Computed values

We ran r2SCAN+rVV10 on Ag2HgSiTe4 [I-42m] and found that its root-mean-square displacement of Ag along one axis at 298 K is 0.197 Å, its root-mean-square displacement of Hg along one axis at 298 K is 0.190 Å, its root-mean-square displacement of Si along one axis at 298 K is 0.114 Å and its root-mean-square displacement of Te along one axis at 298 K is 0.143 Å.
We ran r2SCAN+rVV10 on SiTe [Cmc21] (at 600 K) and found that its lattice heat conductivity is 4.4 W/(m·K), its lattice thermal conductivity κ_pure of isotopically pure material is 4.5 W/(m·K), its phonon thermal conductivity for a grain size of 100 nm is 3.5 W/(m·K), its lattice thermal diffusivity is 3.1 mm²/s, its CV is 1.40 MJ/(m³ K) and its anharmonic linewidth/frequency (heat-capacity-weighted, %) is 1.8.